Computed values

Within r2SCAN+rVV10 on rescaled r2SCAN geometries, a S interstitial defect in titanium nitride in Fm$\bar{3}$m, no. 225 (S takes a site of N and pushes that atom out, under 1 bar each of H2S and H2, if no compound forms) (remark: not checked against measurements; the small cell strains the interstitial, raising its energy) is found to have a log₁₀ solubility of S (S/host atomic ratio) at 100 °C of -103.0, a log₁₀ solubility of S (S/host atomic ratio) at 400 °C of -58.1 and a log₁₀ solubility of S (S/host atomic ratio) at 800 °C of -37.1.
S trapped at a vacancy in Pd in Fm-3m (vacancies in equilibrium, under 1 bar of S2, if no compound forms) was studied in RPBE on rescaled r2SCAN geometries (remark: not checked against measurements; run without spin, though r2SCAN would give the crystal moments; beyond the dilute limit, so only a formal value), where its log₁₀ solubility of S (S/host atomic ratio) at 100 °C equals -0.3 and its log₁₀ solubility of S (S/host atomic ratio) at 400 °C equals -1.7.
Within DFT-r2SCAN, interstitial S in IrAl in Pm-3m (under 1 bar of S2, if no compound forms) (remark: not checked against measurements; the real crystal is probably full of vacancies, unlike this ideal one; the small cell strains the interstitial, raising its energy) is found to have a log₁₀ solubility of S (S/host atomic ratio) at 100 °C of -90.0, a log₁₀ solubility of S (S/host atomic ratio) at 400 °C of -51.8 and a log₁₀ solubility of S (S/host atomic ratio) at 800 °C of -34.1.
Within r2SCAN+rVV10 on rescaled r2SCAN geometries, a S interstitial defect in nickel monoaluminide in Pm$\bar{3}$m, no. 221 (under 1 bar of S2, if no compound forms) (remark: not checked against measurements) is found to have a log₁₀ solubility of S (S/host atomic ratio) at 100 °C of -51.9, a log₁₀ solubility of S (S/host atomic ratio) at 400 °C of -30.5 and a log₁₀ solubility of S (S/host atomic ratio) at 800 °C of -20.6.